First-principles data

Q: What does HSE give for SrScF5 [P-1] (in the unit cell of SrAuF5)?
A: The calculated minimum direct energy gap is 6.176 eV.

Task: estimate the B3LYP result for MgCd2Hg2Te5 [R3m] (remark: doubtful: the k-mesh, or the interpolation on it, may be too coarse).
Answer: calculated minimum direct energy gap 1.082 eV

Task: estimate the GW (G0W0 from r2SCAN) result for MgHgS2 [R-3m] (at p = 4 GPa).
Answer: calculated minimum direct energy gap 3.269 eV

Q: What does HSE give for AlBN2 [R3m] (at p = 1.5 GPa)?
A: The calculated minimum direct energy gap is 5.467 eV.

Q: What does HSE give for GeS2 [Pnnm]?
A: The calculated minimum direct energy gap is 1.229 eV.

Task: estimate the HSE result for MgHgZnS3 [Pmm2].
Answer: calculated minimum direct energy gap 2.118 eV

Task: estimate the RS-DDH result for LuYTl2Te3S [Pm] (in the unit cell of LaYTl2Te3S).
Answer: calculated minimum direct energy gap 1.958 eV

Q: What does DD-PBE0 give for CsLiTe [P-6m2]?
A: The calculated minimum direct energy gap is 3.249 eV.